Formula & Symmetry & Case & Functional & Calculated band gap [eV] & experimental value \\
\hline
TiNbCo$_{4}$ & F$\bar{4}$3m, cubic & -0.75% isotropic strain within the (001) plane & LDA & 0.00 & - \\
ordered GaSe$_{0.5}$S$_{0.5}$ & P$\bar{3}$m1, trigonal & - & PBE+D3(BJ) & 1.20 & - \\
lithium manganese(II) phosphate (LiMnPO$_{4}$) & P$\bar{4}$2c, tetragonal & - & PBEsol & 1.96 & - \\
VReS4 & - & freestanding sheet, biaxial in-plane strain ε = -1% & GLLB-SC & 1.81 & - \\
aluminium antimonide (AlSb) & F$\bar{4}$3m, cubic & - & r2SCAN+rVV10 & 1.43 & band gap 1.6 eV (sphalerite, 298 K) \\
RuCoSi2 & P4/mmm & at 12 GPa & PW91 & 0.00 & - \\
Ga2AlPAs2 & I-4m2 & +0.75% uniaxial strain along [100] & PBE0@PBE & 2.66 & - \\
ordered Na$_{0.8}$Li$_{0.2}$Br & I4/mmm, tetragonal & +1% uniaxial deformation along [001] & HSEsol & 5.11 & - \\